Calculated properties

1. GaAl4PAs4 in R3m, +1.12% shear strain between [1-100] and [11-20]: GGA-PBEsol hole effective mass (harmonic mean over directions) 0.223 m0, ΔE vs. the undeformed cell 0.398 meV atom⁻¹, shear stress σs 0.508 GPa